DFT results

(110)-oriented InNiRhMg surface (F-43m, No. 216), slab thickness = 6.6 Å
functional: hybrid DFT (HSE06)
density of states N(E) averaged over approximately EF ± 0.2 eV: 0.287 states/eV per atom

Ta8Mo (I4/mmm)
functional: hybrid DFT (HSE06)
density of states N(E) averaged over approximately EF ± 0.2 eV: 0.984 states/eV per atom

AgPtY (Cmcm, No. 63)
functional: hybrid DFT (HSE06)
density of states N(E) averaged over approximately EF ± 0.2 eV: 0.369 states/eV per atom

Y4PtZn2Al (R-3m), (11-20) surface, 12.4 Å film
functional: DFT (r2SCAN)
density of states N(E) averaged over approximately EF ± 0.2 eV: 0.623 states/eV per atom